Simulation summary

Formula	Space group	Case	Functional	Remark	Surface formation energy [J/m2]
SnGe2S3	P3m1	(11-20) surface, 7.7 Å film	LDA	doubtful: it includes the strain energy of another functional's geometry	0.37
TiWO₅	Pmn2₁	(100) slab, 3.8 Å film	revPBE	doubtful: it includes the strain energy of another functional's geometry	0.32
Ni₂GeSi	P2₁/m	(010) slab, 8.5 Å film	r2SCAN	doubtful: it includes the strain energy of another functional's geometry	1.80
rock-salt BaTe	-	(110) slab, 12.5 Å film	PET-MAD-S 1.6 (machine-learned potential)	-	0.59